the second transition state in the aqueous oxidation of the In-N bond of InCl2(H2O)-NH2 (a cluster model of InN) by H2O2, 3 further explicit waters, etchant at 1 mol/L, multistep oxidation; at this point: In-O forms, N-O forms, In-N breaks and O-O breaks
functional: ωB97M-V/SMD//B3LYP-D4
remark: probably too high, as this functional overestimates saddles with a long O-O bond
intrinsic atomic orbital charge on the central In: 1.34 e
intrinsic atomic orbital charge on the leaving N: -0.73 e
In-O Wiberg bond order (forming bond): 0.24